Computed values

Within LC-ωPBE, Ba4Ge3O10 (I4/mmm) (-0.75% uniaxial strain along [110]) is found to have a theoretical bandgap of 7.62 eV.
Within DFT-HSE06, Al2PAs (R3m) (+2.25% biaxial strain in the (0001) plane) is found to have a theoretical bandgap of 2.07 eV.
In3Al3As2N3Sb (Cm) was studied in DFT-PBEsol, where its theoretical bandgap equals 0.00 eV.
Mg2ZrN2 (P-3m1) was studied in DFT-HSE06, where its theoretical bandgap equals 0.00 eV.
Within DFT-PBEsol, NbPt (Amm2) is found to have a theoretical bandgap of 0.00 eV. In experiments on NbPt (phase not stated), the band gap is 0 eV (a metal, no gap).
InSbSe3 (Cm) was studied in HISS, where its theoretical bandgap equals 0.84 eV. When InSbSe3 (α, orthorhombic) is measured, the band gap is 1.1 eV.
Within RS-DDH, Mg3Cd3Se2Te4 (P3m1) (-1% biaxial strain in the (0001) plane) is found to have a theoretical bandgap of 1.92 eV.
AlB2N3 (Cmc2_1) (+2% biaxial strain in the (001) plane) was studied in mBJ, where its theoretical bandgap equals 5.63 eV.
Within DFT-HSE06, Ga2Ge2O7 (C2/m) is found to have a theoretical bandgap of 4.46 eV.
Within TM, Sc2PtPd (P4/mmm) is found to have a theoretical bandgap of 0.00 eV.
KNaBa2Br6 (R3) (+1.5% biaxial strain in the (0001) plane) was studied in evGW@r2SCAN, where its theoretical bandgap equals 7.50 eV.
Within GW (G₀W₀@r2SCAN), BaCdS2 (R-3m) is found to have a theoretical bandgap of 3.94 eV.
TiMoSi2C4 (P3m1) was studied in DFT-r2SCAN, where its theoretical bandgap equals 0.00 eV.
InAl5N6 (P31m) (on the lattice of GaAl5N6) was studied in DFT-r2SCAN, where its theoretical bandgap equals 4.00 eV.
Within HSEsol, SnMoS3Te (P3m1) (at 4 GPa) is found to have a theoretical bandgap of 0.00 eV.
Within DD-r2SCANH, double perovskite strontium aluminum tantalate (Fm-3m) is found to have a theoretical bandgap of 6.12 eV.
Within r2SCAN50, Mg2HfO4 (C2/m) (-2.25% biaxial strain in the (100) plane) is found to have a theoretical bandgap of 8.90 eV.
MgBiS2Br (C2/m) was studied in DFT-HSE06, where its theoretical bandgap equals 3.02 eV.
fluorite-type CoSi2 (Fm-3m) (+3% biaxial strain in the (110) plane) was studied in DFT-HSE06, where its theoretical bandgap equals 0.00 eV.
Within WC, TaAu2 (P6_3/mmc) is found to have a theoretical bandgap of 0.00 eV.
Li5Ni (P-62m) was studied in HISS+SOC, where its theoretical bandgap equals 0.00 eV.
Zr3TiO8 (P-43m) (-1.6% biaxial strain in the (001) plane) was studied in PBEsol+DMFT, where its theoretical bandgap equals 4.80 eV.
ZrAgIn (Cmcm) was studied in DFT-HSE06, where its theoretical bandgap equals 0.00 eV.
KNbTe2 (P6_3/mmc) was studied in DD-r2SCANH, where its theoretical bandgap equals 1.06 eV.
Within WC, Nb4Au3 (P6/mmm) is found to have a theoretical bandgap of 0.00 eV.
Sr3CdS4 (Pm-3m) was studied in DD-RSH-CAM, where its theoretical bandgap equals 1.19 eV.
Within DD-RSH-CAM, CdGe2O2Br2 (C2/m) is found to have a theoretical bandgap of 3.84 eV.
Ba2MgS3 (Immm) was studied in DFT-HSE06, where its theoretical bandgap equals 3.07 eV.
Cs2MgI2Cl2 (I4/mmm) (-2.25% uniaxial strain along [100], other dimensions held) was studied in HISS, where its theoretical bandgap equals 5.06 eV.
tetragonal silicon(IV) sulfide was studied in HSE12s, where its theoretical bandgap equals 4.23 eV.
Within DFT (LDA), HfPd2Si (P6_3/mmc) (on the lattice of HfPd2Al) is found to have a theoretical bandgap of 0.00 eV.
Within HISS, NbCr2C2 (R-3m) (+0.75% uniaxial strain along [1-100]) (remark: doubtful: the cell isn't fully relaxed) is found to have a theoretical bandgap of 0.00 eV.